Simulation summary

With vdW-DF, we obtain for L10 VRh (110) (film thickness 15.3 Å) an electron work function of 4.29 eV.
Calculations on a Sb-on-Zn substitution in wurtzite-stannite Cu<sub>2</sub>ZnSiSe<sub>4</sub> (1-in-4 replacement) with PET-OMat-S+D3(BJ) (machine-learned potential) yield an energy of substitution of 2.26 eV.